compound & system & functional & remark & result \\
\hline
H2S adsorbed on hydroxylated α-Al2O3(0001), with 5.1 terminal OH and 5.1 bridging OH per nm² & coverage 0.73 per nm², intact & r²SCAN+rVV10 & - & net Bader charge on the adsorbate 0.03 e; vacuum level shift on adsorption -0.19 eV \\
yttrium ad-atom on a single freestanding sheet of 2H-phase MoS$_2$ & - & HSE06 & the same atoms are lower as another defect; such sites, shapes and spins missed their lab check & distance from the Y atom to its nearest neighbour, S (charge -1) 2.41 Å; height of the Y atom above the sheet's outer atomic plane (charge -1) 1.42 Å; Bader charge of the Y atom (charge -1) 1.67 e \\